formula; space group; case; experiment; theory; computed electronic band gap [eV]
InAlP2; P-4m2; -1.2% uniaxial strain along [100]; Al0.5In0.5P (alloy, F-43m): smallest direct gap 2.61 eV (film, 6e+17 carriers per cm³, p-type cladding layer in laser structure, photoreflectance); HSE06@PBE; 2.16
KLiSe; P4/nmm; -; -; GW (G0W0 from PBEsol); 4.10